First-principles data

VRuB₂ in No. 26
functional: r²SCAN
formation energy: -0.53 eV atom⁻¹

Ni₁₅RhGe₄ in No. 123
functional: r²SCAN
formation energy: -0.17 eV atom⁻¹